Simulation summary

cubic MnWVTi (F-43m) was studied in r²SCAN, where its E_f equals 0.00 eV per atom.